DFT results

compound; system; functional; remark; result
elementary step HCOOH* → CHOH* + O* on O-covered Mo(110) with 6.2 preadsorbed O atoms per nm²; 1.12 nm² surface supercell; harmonic transition-state theory on r2SCAN+rVV10//rev-vdW-DF2; "the same calculation in rev-vdW-DF2 missed its lab check on clean surfaces' barriers; the barrier may be too high, as the path starts above the reactants' lowest state"; "log10 of the forward rate constant in s⁻¹ at 200 °C 8.2; log10 of the forward rate constant in s⁻¹ at 300 °C 9.1; log10 of the forward rate constant in s⁻¹ at 400 °C 9.7"
RhCl(CO)2* + Si* → Rh(CO)2* + SiCl* step on the (100) surface of Rh; -; harmonic transition-state theory on rev-vdW-DF2; "this method missed its lab check on barriers; a lower path, on which other bonds change too, may exist"; "log10 of the forward rate constant in s⁻¹ at 200 °C, per site at unit coverages 4.3; log10 of the forward rate constant in s⁻¹ at 300 °C, per site at unit coverages 5.8; log10 of the forward rate constant in s⁻¹ at 400 °C, per site at unit coverages 6.9; log10 of the backward rate constant in site⁻¹ s⁻¹ at 300 °C and unit coverages 3.5"
IrCl(CO)3* → IrCl(CO)2* + CO* over IrAl(110) terminated by Al and Ir, H precoverage 7.8 nm⁻²; 1.02 nm² surface supercell; harmonic transition-state theory on RPBE//rev-vdW-DF2; "a bond is so stretched that an adsorbate may be little more than its pieces; an adsorbed state may be short-lived; the layer rearranges into a higher form than its reference, and a lower one may exist; may be too fast, as any rise to the separated fragments isn't counted; further bonds break past the saddle"; "log10 of the forward rate constant in s⁻¹ at 200 °C 7.2; log10 of the forward rate constant in s⁻¹ at 300 °C 8.1; log10 of the forward rate constant in s⁻¹ at 400 °C 8.7"
the reaction Hf(CpH)(NH2)Cl* → Hf(CpH)Cl* + NH2* on Hf/N-terminated HfN(100); -; harmonic transition-state theory on r2SCAN+rVV10//rev-vdW-DF2; the same calculation in rev-vdW-DF2 missed its lab check on barriers; "log10 of the forward rate constant in s⁻¹ at 200 °C -0.1; log10 of the forward rate constant in s⁻¹ at 300 °C 2.2; log10 of the forward rate constant in s⁻¹ at 400 °C 3.7; log10 of the backward rate constant in site⁻¹ s⁻¹ at 300 °C and unit coverages 9.6"
reaction Ir(EtCp)(cod)* → Ir(EtCp)* + cod* on Ir(111) precovered with 1.2 (EtCp) per nm²; 1.61 nm² cell, cod: 1,5-cyclooctadiene; harmonic transition-state theory on RPBE//rev-vdW-DF2; "a lower path, on which other bonds change too, may exist; DFT didn't follow the whole path; may be too fast, as any rise to the separated fragments isn't counted; the reactant is unbound in this method, so this means little"; "log10 of the forward rate constant in s⁻¹ at 200 °C -12.0; log10 of the forward rate constant in s⁻¹ at 300 °C -7.6; log10 of the forward rate constant in s⁻¹ at 400 °C -4.6"
reaction Ru(CH2CHCH2)2(cod)* → Ru(CH2CHCH2)(CH2CHCH)(cod)* + H* on Ru(0001) precovered with 7.5 NH per nm²; 1.59 nm² cell, cod: 1,5-cyclooctadiene; harmonic transition-state theory on RPBE//rev-vdW-DF2; "the layer has a lower arrangement that the search missed; may be too fast, as any rise to the separated fragments isn't counted; the reactant is unbound in this method, so this means little"; "log10 of the forward rate constant in s⁻¹ at 200 °C 2.2; log10 of the forward rate constant in s⁻¹ at 300 °C 4.0; log10 of the forward rate constant in s⁻¹ at 400 °C 5.3"
reaction Ru(acac)3* → Ru(acac)2* + acac* on Al-terminated RuAl(100) precovered with 22.3 Ru per nm²; 1.61 nm² cell, acac: acetylacetonate; harmonic transition-state theory on r2SCAN+rVV10//rev-vdW-DF2; "the same calculation in rev-vdW-DF2 missed its lab check on clean surfaces' barriers; the barrier may be too high, as the path starts above the reactants' lowest state; may include the slab's own magnetism; the search may have missed a lower arrangement of the layer; only an estimate, as no saddle converged; may be too fast, as any rise to the separated fragments isn't counted"; "log10 of the forward rate constant in s⁻¹ at 200 °C 7.0; log10 of the forward rate constant in s⁻¹ at 300 °C 8.1; log10 of the forward rate constant in s⁻¹ at 400 °C 8.9; log10 of the reactive uptake coefficient per gas-surface collision at T = 300 °C 0.0"
reaction Ni(dmap)* → Ni(CH3N(CH3)CH2C(CH3)O)* + H* on Al-terminated NiAl(100); dmap: 1-dimethylamino-2-propoxide; harmonic transition-state theory on r2SCAN+rVV10//rev-vdW-DF2; "the same calculation in rev-vdW-DF2 missed its lab check on barriers; the barrier may be too low, as DFT didn't follow the whole path"; "log10 of the forward rate constant in s⁻¹ at 200 °C 0.2; log10 of the forward rate constant in s⁻¹ at 300 °C 2.6; log10 of the forward rate constant in s⁻¹ at 400 °C 4.3; log10 of the backward rate constant in site⁻¹ s⁻¹ at 300 °C and unit coverages 3.4"
the reaction Al(C2H5)(Cp)* → Al(Cp)* + C2H5* on Al-terminated D023-ZrAl3(110); -; harmonic transition-state theory on rev-vdW-DF2; "this method missed its lab check on barriers; no saddle, as the path falls straight to the products"; "log10 of the forward rate constant in s⁻¹ at 200 °C 12.8; log10 of the forward rate constant in s⁻¹ at 300 °C 12.8; log10 of the forward rate constant in s⁻¹ at 400 °C 12.7; log10 of the backward rate constant in site⁻¹ s⁻¹ at 300 °C and unit coverages 11.1"
loss of one Br atom from adsorbed SiBr2 to the surface, forming SiBr* and Br*, on Si-terminated Mo5Si3(110); -; harmonic transition-state theory on optB88-vdW//rev-vdW-DF2; the same calculation in rev-vdW-DF2 missed its lab check on barriers; "log10 of the forward rate constant in s⁻¹ at 200 °C 6.3; log10 of the forward rate constant in s⁻¹ at 300 °C 7.5; log10 of the forward rate constant in s⁻¹ at 400 °C 8.2; log10 of the backward rate constant in site⁻¹ s⁻¹ at 300 °C and unit coverages 3.7; log10 of the reactive uptake coefficient per gas-surface collision at T = 300 °C 0.0"
dissociation of adsorbed PF3 into adsorbed PF2 and F on the Co/Si-terminated CoSi2(110) surface; -; harmonic transition-state theory on optB88-vdW//rev-vdW-DF2; the same calculation in rev-vdW-DF2 missed its lab check on barriers; "log10 of the forward rate constant in s⁻¹ at 200 °C 3.4; log10 of the forward rate constant in s⁻¹ at 300 °C 5.0; log10 of the forward rate constant in s⁻¹ at 400 °C 6.1; log10 of the backward rate constant in site⁻¹ s⁻¹ at 300 °C and unit coverages 5.0; log10 of the reactive uptake coefficient per gas-surface collision at T = 300 °C -0.1"
adsorbed CH3CNCH3 → adsorbed CH3CNCH2 + adsorbed H on θ-CuAl2(101) with Al/Cu termination; -; harmonic transition-state theory on r2SCAN+rVV10//rev-vdW-DF2; the same calculation in rev-vdW-DF2 missed its lab check on barriers; "log10 of the forward rate constant in s⁻¹ at 200 °C 1.8; log10 of the forward rate constant in s⁻¹ at 300 °C 3.6; log10 of the forward rate constant in s⁻¹ at 400 °C 4.9; log10 of the backward rate constant in site⁻¹ s⁻¹ at 300 °C and unit coverages 5.5"
SiH2Cl2* → SiHCl2* + H* step on Ni/Si-terminated NiSi(111) carrying 0.6 preadsorbed 1,4-diisopropyl-1,4-diazabutadiene (iPr-dad) ligands per nm²; 1.54 nm² cell, iPr-dad: 1,4-diisopropyl-1,4-diazabutadiene; harmonic transition-state theory on r2SCAN+rVV10//rev-vdW-DF2; the same calculation in rev-vdW-DF2 missed its lab check on clean surfaces' barriers; "log10 of the forward rate constant in s⁻¹ at 200 °C 8.3; log10 of the forward rate constant in s⁻¹ at 300 °C 8.9; log10 of the forward rate constant in s⁻¹ at 400 °C 9.3; log10 of the backward rate constant in site⁻¹ s⁻¹ at 300 °C and unit coverages -4.4; log10 of the unblocked reaction probability per gas-surface encounter at 300 °C (no blocking by the layer) -2.9"
decomposition of HI* to H* and I* on the (110) surface of Al3Ta, Al-terminated and precovered with 6.5 I per nm²; 1.4 nm² surface supercell; harmonic transition-state theory on optB88-vdW//rev-vdW-DF2; "the same calculation in rev-vdW-DF2 missed its lab check on clean surfaces' barriers; the layer has a lower arrangement that the search missed"; "log10 of the forward rate constant in s⁻¹ at 200 °C 4.7; log10 of the forward rate constant in s⁻¹ at 300 °C 6.0; log10 of the forward rate constant in s⁻¹ at 400 °C 7.0; log10 of the unblocked reaction probability per gas-surface encounter at 300 °C (no blocking by the layer) -6.0"